Calculated properties

| Formula | Case | Functional | Remark | Result |
|---|---|---|---|---|
| individual ruthenium adatom on a two-monolayer pseudomorphic copper film on Ir(111) | - | r²SCAN+rVV10 | this method missed its lab check on metal adatoms; the adatom is metastable, as it's lower once it enters or rearranges the surface; it's partly embedded in the top layer; the added element's arrangement is assumed | adsorption energy from the free atom (negative if bound) -3.833 eV |
| SiO2(0001) (α-quartz, 9.7 geminal SiOH/nm²) | ordered monolayer of the aminosilane C14H16F17NSi (O-H* + R-SiMe2(NMe2) → O-SiMe2R* + HNMe2, R = 1H,1H,2H,2H-perfluorodecyl) | rev-vdW-DF2 | this kind of calculation missed its lab check | packing density with the lowest energy per molecule (out of 1.95, 2.44 and 3.25) 1.95 molecules/nm² |
| the gas-phase ligand exchange SiH3N(CH3)2 + Al(CH3)2Cl → SiH2ClN(CH3)2 + AlH(CH3)2 | - | CCSD(T)//ωB97X-D3(BJ) | not checked against measurements | reaction enthalpy at 298 K 60.2 kJ/mol |
| gas-phase addition Nb((CH3)3CN)(N(CH3)2)3 + H2 → NbH((CH3)3CNH)(N(CH3)2)3 | - | ωB97M-V//ωB97X-D3(BJ) | not checked against measurements | reaction enthalpy at 298 K 28.8 kJ/mol; Gibbs energy of reaction at 100 °C and 1 bar 71.7 kJ/mol; Gibbs energy of reaction at 200 °C and 1 bar 83.7 kJ/mol; Gibbs energy of reaction at 300 °C and 1 bar 95.8 kJ/mol; Gibbs energy of reaction at 400 °C and 1 bar 107.9 kJ/mol |
| loss of neutral NH3 on electron ionization of gas-phase Ni(NH3) to leave Ni⁺ and 2 free electrons | - | PBE0-D3(BJ)//ωB97X-D3(BJ) | not checked against measurements; a ground state's spin is unsure | thermochemical threshold energy at 0 K 8.51 eV |
| electron-impact ion-pair formation from gas-phase TiF4(C2H4) producing TiF4⁻ and C2H4⁺ | - | r²SCAN-D4//ωB97X-D3(BJ) | not checked against measurements | thermochemical threshold energy at 0 K 9.19 eV |
| O_Se in free-standing puckered monolayer SnSe | - | dielectric-dependent range-separated hybrid r²SCAN | the defect holds the carrier little better than the perfect sheet does; one charge is never the lowest in HSE06 (negative U); such values missed their lab check | transition level above valence band (0/-1) 1.92 eV; transition level below conduction band (0/-1) 0.27 eV; transition level relative to the vacuum level (0/-1) -3.17 eV |
| wurtzite GaN with Sc on 25% of the cation sites | (0001) film at +3% biaxial strain, one quasi-random Ga36Sc12N48 cell, uniform polarization reversal through the layered hexagonal structure | r²SCAN+rVV10 | not checked against measurements | switching barrier 237.3 meV per formula unit; energy of the reversed state relative to the start, with the dopants left in place 2.7 meV per formula unit |
| gas-phase fragmentation of TiCl3(OSiH3) into separated SiH3O⁺ (isomerized) and TiCl3⁻ ions by inelastic electron scattering | - | ωB97M-V//ωB97X-D3(BJ) | not checked against measurements; unsure, as CCSD(T) disagrees | thermochemical threshold energy at 0 K 8.45 eV |
| Al(111) with 0.9 H per nm² on its terrace | etch step *Al + *H → AlH(g) (the Al is an adatom, and takes H from the terrace), 1.10 nm² cell | r²SCAN+rVV10 | not checked against measurements; the saddle may be that of another motion | activation barrier 0.13 eV; reverse barrier (from the adsorbed products) 0.47 eV; overall barrier (largest rise from any state to a later one, desorption included) 2.25 eV |
| gaseous IO2⁻ | singlet, anion of: iodine dioxide | ωB97X-D3(BJ) | - | I-O distance (center to ligand) 1.846 Å; O-I-O angle 108 degrees |
| the gas-phase dissociative electron attachment e⁻ + AgH → Ag⁻ + H | - | CCSD(T)//ωB97X-D3(BJ) | not checked against measurements | thermochemical threshold energy at 0 K 1.01 eV |
| the gas-phase dissociation Mo(NtBu) → Mo + NtBu | - | r²SCAN-D4//ωB97X-D3(BJ) | not checked against measurements; a ground state's spin is unsure | bond dissociation energy at 0 K 2.87 eV |
| electron-impact ion-pair formation from gas-phase BHBr giving BBr⁺ and H⁻ | - | PBE0-D3(BJ)//ωB97X-D3(BJ) | not checked against measurements | thermochemical threshold energy at 0 K 11.82 eV |
| a-InGaZnO4 obtained at a quenching rate of 270 K ps⁻¹ | O atom (bonded to 1 In and 2 Ga; 3.02 Å from the defect) at interstitial H (charge -1; as H on metal; nearest metals Ga at 1.6 Å, Zn at 2.5 Å, Zn at 2.8 Å, Ga at 3.1 Å and Ga at 3.2 Å) | HSE06 on r²SCAN geometries | such values missed their lab check; a learned potential made the glass; usually not the lowest form at this charge | quadrupole coupling C_Q of ¹⁷O 5.05 MHz |
| a Ga dangling bond (backed by three N) with added OH near the interface of SiO2 on the polar faces of GaN | 0.7 Å into the GaN from interface 1, the Ga face, (0001), of GaN against SiO2 | DFT-HSE06 | one site in one model; the passivant also bonds to other atoms | net spin moment (charge state 0) 0.00 μB |